Calculated properties

Compound & Symmetry & System & Theory & Fraction of incident light absorbed by the unsupported film at 589 nm [%] & Fraction of incident light absorbed by the unsupported film at 193 nm [%] \\
\hline
(0 0 1) L-Mg2NF surface & - & t_film = 5.0 Å & GGA-PBEsol & 0.605 & 5.829 \\
HfSSe & P21/m & sheet, 1 layer & HSEsol & 0.534 & 14.81 \\
BSe & R-3m & sheet, 4 layers & HSE12 & 0.000 & 38.54 \\
AlB3N2P2 & Cm & sheet, 2 layers & HSE06+D3 & 0.000 & 21.92 \\